rutile SnO2 (#136), F–Al complex (F_O–Al_Sn), charge +1, spin 1/2, about Cs symmetry, nucleus: Sn with 6 O at 2.03 to 2.24 Å, 2.24 Å from the atom with the most spin / HSE06 (remark: the isotropic part lacks core polarization) / a_iso(¹¹⁹Sn) 89.3 MHz / A_dip(¹¹⁹Sn) (A∥ = A_iso + 2A_dip) 5.76 MHz
w-AlN, substitutional Sn on the Al site (Sn_Al), charge 0, spin 1/2, about Cs symmetry, nucleus: Sn with 4 N at 2.10 to 2.16 Å, part of the defect and with the most spin / DD-PBE0 on HSE06 geometries (remark: this charge is never the stable one; the isotropic part lacks core polarization) / a_iso(¹¹⁹Sn) -10711 MHz / A_dip(¹¹⁹Sn) (A∥ = A_iso + 2A_dip) -110 MHz
β-Ga2O3 (C2/m), Fe on Ga's site next to Sn on Ga's site, charge +1, spin 5/2, on the Ga site with 6 O at a mean 2.00 Å and the Ga site with 6 O at a mean 2.00 Å, about C1 symmetry, nucleus: Sn with 6 O at 2.01 to 2.10 Å, part of the defect, 3.19 Å from the atom with the most spin / HSE06 (remark: the isotropic part lacks core polarization) / a_iso(¹¹⁹Sn) 2.31 MHz / A_dip(¹¹⁹Sn) (A∥ = A_iso + 2A_dip) -0.81 MHz
α-quartz SiO2, Sn–Mg complex (Sn_Si–Mg_Si), charge -1, spin 1/2, about C1 symmetry, nucleus: Sn with 4 O at 1.90 to 1.93 Å, part of the defect, 1.93 Å from the atom with the most spin / DD-PBE0 on HSE06 geometries (remark: HSE06, which gave the structure, may spread the hole too far; the isotropic part lacks core polarization) / a_iso(¹¹⁹Sn) 535 MHz / A_dip(¹¹⁹Sn) (A∥ = A_iso + 2A_dip) -12.6 MHz